Calculated properties

formula  space group  case  functional  remark  result
LiCu3TiTe4  P-43m  -  HSE  -  lowest zone-center optical phonon frequency (negative if imaginary) 55.65 cm-1
monoclinic ordered Tl2PtSTe0.5Se0.5  Cm  at the lattice parameters of Cs4Pt2S2TeSe  GGA-PBEsol  -  lowest zone-center optical phonon frequency (negative if imaginary) 11.94 cm-1
Sr2GeSe3  P-3m1  -  GGA-PBEsol  -  lowest zone-center optical phonon frequency (negative if imaginary) 33.14 cm-1
trigonal MgZn5S4Se2  P3m1  -  GGA-PBEsol  -  lowest zone-center optical phonon frequency (negative if imaginary) 33.99 cm-1; one-third of the trace of the high-frequency dielectric tensor 6.096; n_∞ (orientational average) 2.469; birefringence (n_e − n_o) -0.008
rhombohedral Sc4Ga3N7  R3m  -  PET-OMat-S (machine-learned potential)  -  lowest zone-center optical phonon frequency (negative if imaginary) -107.2 cm-1
rhombohedral Sc4S  R-3m  pressurized to 2 GPa  HSE  -  lowest zone-center optical phonon frequency (negative if imaginary) 87.26 cm-1
rhombohedral Cu3VS3Se  R3m  uniaxial [11-20] strain of +1.5%  GGA-PBEsol  -  lowest zone-center optical phonon frequency (negative if imaginary) 88.38 cm-1; one-third of the trace of the high-frequency dielectric tensor 7.871; n_∞ (orientational average) 2.805
orthorhombic SnGe4Si  Imm2  pressurized to 1.5 GPa  GFN1-xTB (tight binding)  -  lowest zone-center optical phonon frequency (negative if imaginary) 34.07 cm-1
HgCd3O4  Pmmm  +3% uniaxial strain along [010], other dimensions held  BEEF-vdW  -  lowest zone-center optical phonon frequency (negative if imaginary) 67.55 cm-1
Zr2MoAu  Fm-3m  -  LDA  -  lowest zone-center optical phonon frequency (negative if imaginary) 128.3 cm-1
tetragonal HfPtNi2  P4/mmm  -  GGA-PBEsol  -  lowest zone-center optical phonon frequency (negative if imaginary) 113.2 cm-1
trigonal PtPdTe3S  P3m1  -  r2SCAN+D3(BJ)  -  lowest zone-center optical phonon frequency (negative if imaginary) 40.42 cm-1
Mg3STe2  P-3m1  +1% biaxial strain in the (10-10) plane  PET-OMAD-S+D3(BJ) (machine-learned potential)  -  lowest zone-center optical phonon frequency (negative if imaginary) 75.98 cm-1
B2NP  P-4m2  +1.5% biaxial strain in the (110) plane  GGA-PBEsol  -  lowest zone-center optical phonon frequency (negative if imaginary) 252.4 cm-1
cubic perovskite SrSiO3  -  uniaxial [110] strain of -0.8%  r²SCAN  -  lowest zone-center optical phonon frequency (negative if imaginary) 255.6 cm-1; mean phonon thermal conductivity κ_ph at a temperature of 300 K 17.60 W/m·K; κ_l,avg (300 K, no isotope scattering) 17.71 W/m·K
rhombohedral In5Al2As4P3  R3m  under +2.25% shear between [1-100] and [0001]  r²SCAN  -  lowest zone-center optical phonon frequency (negative if imaginary) 28.97 cm-1
Ba2RuInO6  Fm-3m  -  r²SCAN  not the ground state  lowest zone-center optical phonon frequency (negative if imaginary) 72.32 cm-1
2H-WTe2  P63/mmc  +1.6% [0001] uniaxial strain, lateral dimensions fixed  vdW-DF-cx  -  lowest zone-center optical phonon frequency (negative if imaginary) 23.81 cm-1
InGa3As4  Pmm2  -0.5% biaxial strain in the (010) plane  PET-OMAD-S (machine-learned potential)  -  lowest zone-center optical phonon frequency (negative if imaginary) 48.76 cm-1
CsNaS  R-3m  -  PET-OMAD-S (machine-learned potential)  -  lowest zone-center optical phonon frequency (negative if imaginary) 45.11 cm-1
orthorhombic Ba4AsCl5  Immm  -  r²SCAN  -  lowest zone-center optical phonon frequency (negative if imaginary) 42.04 cm-1; one-third of the trace of the high-frequency dielectric tensor 3.523; n_∞ (orientational average) 1.877
cubic NaKSe  F-43m  -  GGA-PBEsol  -  lowest zone-center optical phonon frequency (negative if imaginary) 124.9 cm-1
cubic Co7Al  Fm-3m  uniaxial [001] strain of +0.75%  r²SCAN  -  lowest zone-center optical phonon frequency (negative if imaginary) 133.0 cm-1
trigonal ordered AlAs0.5Sb0.5  P3m1  (10-10) in-plane biaxial strain of -1.2%  GGA-PBEsol  -  lowest zone-center optical phonon frequency (negative if imaginary) 47.23 cm-1; mean phonon thermal conductivity κ_ph at a temperature of 300 K 25.58 W/m·K; in-plane (⊥ c) lattice thermal conductivity at 300 K 29.04 W/m·K; κ_l,avg (300 K, no isotope scattering) 25.89 W/m·K